First-principles data

With PBEsol, we obtain for MgYCu (P6̄2m) a formation energy of -0.20 eV per atom. Calculations on the (100) surface of RbNaSe (P4/nmm) (9.6 Å film) with PBEsol+D3(BJ) yield an ionization energy of 3.62 eV. With HSE06, we obtain for a (100) thin film of Ta₄W (about 7 Å thick ({210} on the underlying cubic axes), with Mo for the outermost Ta) a DOS near E_F (about ±0.2 eV) of 0.640 states/eV per atom. With optB88-vdW, we obtain for a (110)-oriented surface of β-RbCuC₂ (9.5 Å film) an ionization energy of 4.44 eV. Calculations on WMoPd4 (P4/mmm) with r2SCAN+SOC yield a DOS near E_F (about ±0.2 eV) of 0.746 states/eV per atom. Calculations on a (100)-oriented surface of CeCu₂Si₂ (I4/mmm) (8.1 Å film) with PBEsol yield a surface energy γ of 1.86 J m⁻². Calculations on LaAuZn2Ge (I4mm) with rMS-RPBEl yield a DOS near E_F (about ±0.4 eV) of 0.376 states/eV per atom. Calculations on Sn₂Ge₃ (C2/c) with PBEsol yield a DOS near E_F (about ±0.4 eV) of 0.117 states/eV per atom. Calculations on a neutral Se vacancy defect in YInSe₂ (R3̄m) (28-atom cell, from the pure elements) with PBEsol yield a formation enthalpy of 3.59 eV. With AM05, we obtain for a neutral Hg-on-Te antisite defect in Cd₂Hg₂S₃Te (Pm) (32-atom cell, from the pure elements) (remark: doubtful: it includes the strain energy of another functional's geometry) a formation enthalpy of 1.28 eV. With LDA, we obtain for a Pb substitutional on Al in chalcopyrite CuAlS₂ (I4̄2d) (1 in 8) (remark: doubtful: it includes the strain energy of another functional's geometry) an energy of substitution of 3.16 eV. Calculations on a Pd substitutional on Rh (site 1 of 2) in RuRh₄Pt₇ (P3̄m1) (25% Pd) with optB86b-vdW yield a DOS near E_F (about ±0.4 eV) of 1.532 states/eV per atom.